{"compound": "3C-SiC", "space_group": "F-43m", "system": "+1% biaxial strain in the (110) plane", "method": "HSE06@PBE", "theoretical smallest direct gap [eV]": 5.611, "experiment": "unstrained SiC (3C, F-43m): smallest direct gap 6.0 eV (298 K)"}